First-principles data

anisotropic Eliashberg theory in PBEsol run on hexagonal intermetallic LuCuSn (P6_3mc) finished: superconducting transition temperature from anisotropic Eliashberg theory = 0.0 K
anisotropic Eliashberg theory in PBEsol run on cubic Li4H (lithium hydride) (Pm-3m) finished: superconducting transition temperature from anisotropic Eliashberg theory = 16.0 K
anisotropic Eliashberg theory in PBEsol run on Sn4P3 (R-3m) finished: superconducting transition temperature from anisotropic Eliashberg theory = 0.3 K
anisotropic Eliashberg theory in PBEsol run on cubic intermetallic BaCd (Pm-3m) finished: superconducting transition temperature from anisotropic Eliashberg theory = 0.2 K